First-principles data

Sc2AsS (space group R-3m) (element: S, hole: whole) was studied in r2SCAN, with a whole hole, where its first inflection point of the S K-edge with a full core hole equals 2471.4 eV, its energy of the first absorption maximum at the sulfur K edge in the full-core-hole (FCH) approximation equals 2472.6 eV, its absorption cross-section at the first S K-edge peak with a full core hole equals 0.123 Mb and its energy of the strongest S K-edge peak (full core hole) equals 2477.8 eV.